{"compound": "a-InGaZnO4 model prepared by cooling at 3 K/ps", "system": "O atom (bonded to 1 In and 3 Zn; 2.98 Å from the defect) at an O vacancy (charge 0; the missing O was bonded to 1 In, 1 Ga and 1 Zn; nearest metals In at 1.7 Å, Zn at 2.0 Å, Ga at 2.1 Å, Zn at 2.8 Å and Ga at 3.1 Å)", "method": "LAK on r2SCAN geometries", "remark": "such values missed their lab check; a learned potential made the glass; it may ionize in a larger cell", "¹⁷O QCC (C_Q) [MHz]": -3.38}
{"compound": "Al-doped rutile TiO2 with 2 Al replacing Ti and 1 O vacancy per 16 formula units", "system": "lowest arrangement found, (001) film at +1% biaxial strain, space group Cm, the ideal rutile cell's axes a ≤ b", "method": "PBEsol on r2SCAN+rVV10 geometries", "remark": "not checked against measurements; the rutile cell can't hold a distortion that may lower it", "average aluminum Born charge along a [e]": 3.91, "mean aluminum dynamical effective charge along the b axis [e]": 3.91, "mean Z*cc(Al) [e]": 3.49, "average titanium Born charge along a [e]": 5.39, "mean titanium dynamical effective charge along the b axis [e]": 5.39, "mean Z*cc(Ti) [e]": 7.13}
{"compound": "gaseous Rh(OH)3", "system": "name: trihydroxorhodium", "method": "CCSD(T)//ωB97X-D3(BJ)", "remark": "not checked against measurements", "vertical ionisation energy (VIE) [eV]": 9.33, "adiabatic ionization potential [eV]": 9.17, "VEA [eV]": 0.86, "adiabatic electron affinity EA_ad [eV]": 2.02, "VDE (anion) [eV]": 2.94}
{"compound": "CH3CH2CHC(ads) on NbSi2(10-12) with Si termination", "method": "rev-vdW-DF2", "remark": "this method missed its lab check", "ΔEf [CH4(g)/H2(g) reference] [eV]": 2.81}